{"compound": "isolated Ni(ads) on biaxially strained Ir(111) (ε = −1.5%, compressive)", "method": "r2SCAN+rVV10", "adatom–Ir bond length (shortest) at the most stable site [Å]": 2.44, "height above the topmost atom of the clean surface at the most stable adsorption site [Å]": 1.91, "Bader charge at the most stable site [e]": 0.35, "abs(ms) of the adatom from Hirshfeld partitioning, lowest-energy adsorption site [Bohr magnetons]": 0.95, "E(hcp) − E(fcc) [eV]": 0.012}